Formula & Symmetry & System & Method & Remark & EA [eV] \\
\hline
CrPd2O6 & - & neutral Cr-on-Pd antisite in a sheet, 27-atom cell & HSE & doubtful & 7.26 \\
Zr2TiSe6 & P-31m & sheet, 1 layer & DFT-LDA & - & 5.46 \\
(1 0 0) Al2CaTe4 surface & #125 & 8.0 Å thick film & GGA-PBEsol & - & 3.75 \\
(1 0 0) In2CuPSe2 surface & #119 & 10.3 Å thick film & HSE & - & 4.34 \\
(1 1 0) BaSiF6 surface & #225 & 12.1 Å thick film & r²SCAN & - & 1.82 \\
K3LaBr6 & R-3 & (11-20) surface, 12.4 Å film & rev-vdW-DF2 & - & 2.80 \\
(0 1 0) Zn2SnRb2Te4 surface & #12 & 8.9 Å thick film & HISS+SOC & - & 2.66 \\
(0 0 1) Ti2ScKO6 surface & #15 & 8.8 Å thick film & r²SCAN & - & 2.35 \\
(1 1 0) CsCl-type CsH surface & #221 & 7.9 Å thick film & r2SCAN+D3(BJ) & doubtful: the cell, or its vacuum, may be too small for this result & 0.41 \\
(1 0 0) K3OBr surface & #127 & 10.9 Å thick film & r2SCAN+D4 & - & 0.64 \\
SrSnS2 & Pmn21 & (010) surface, 11.8 Å film & HSE12 & - & 1.90 \\
Al2InP2As & - & film, in (100) orientation,, approximately 8 Å thick, indexed in the ordered unit cell, with N on the outermost As sites & GGA-PBEsol & - & 4.78 \\
MoW2S6 & #8 & 2D sheet, 1L & DFT-LDA & - & 4.31 \\
RbGeO6I & P312 & (11-20) surface, 10.1 Å film & MGGAC & - & 4.71 \\
(0 1 0) SnPbS2 surface & #59 & 8.8 Å thick film & GGA-PBEsol & - & 3.63 \\
(0 0 1) BeCsF3 surface & #19 & 6.5 Å thick film & DFT-LDA & - & 1.02 \\
(0 1 0) RhLa2MgO6 surface & #14 & 8.4 Å thick film & r²SCAN & - & 5.03 \\
(0 0 1) VBa2O4 surface & #139 & 13.3 Å thick film & r²SCAN & - & 0.79 \\
(11-20) ZrSnBr6 surface & #148 & 17.1 Å thick film & HISS & - & 4.73 \\
(0 1 0) ZnMnF4 surface & #14 & 9.6 Å thick film & HSE & not the ground state & 3.84 \\
Rb2ReBr6 & Fm-3m & (111) surface, 12.1 Å film & HISS & not the ground state & 3.48 \\
(1 0 1) ZnCu2Br4 surface & #121 & 14.9 Å thick film & DFT-LDA & - & 3.87 \\
ordered GaSe0.5S0.5 & #6 & 2D sheet, 2-layer & TASK & - & 3.06 \\
Si3C & P-6m2 & (11-20) surface, 8.5 Å film & HSE & - & 4.51 \\
(0 1 0) Zn3Sr2O5 surface & #71 & 8.4 Å thick film & HSE12s & - & 2.28 \\
(1 0 0) TlKS surface & #11 & 11.1 Å thick film & HSE & - & 1.59 \\
AgBi3O4Br2 & Amm2 & (110) surface, 5.9 Å film & HSE12 & - & 2.58 \\
TiS3 & - & 2D sheet & HSE & - & 4.67 \\
AsP5 & - & neutral P-on-As antisite (PAs) in a sheet, supercell size: 30 atoms & HSE & doubtful & 3.89 \\
BeTl2SiTe4 & I-42m & (100) surface, 8.3 Å film & GGA-PBEsol & - & 4.80 \\
(0 0 1) GaLiSi2O6 surface & #15 & 7.4 Å thick film & HSE & - & 3.41 \\
SrHI & P4/nmm & sheet, 2 layers & MVS & - & 2.35 \\